Calculated properties

formula  functional  remark  neutral-defect formation energy (tungsten-rich, C from graphite) [eV]  neutral-defect formation energy (selenium-rich, C from graphite) [eV]
C on Se's site beside C on Se's site in the same plane in free-standing monolayer 2H-WSe2  r²SCAN+rVV10  a lower bound, as the guest's own compounds aren't counted; not checked against measurements  4.56  6.18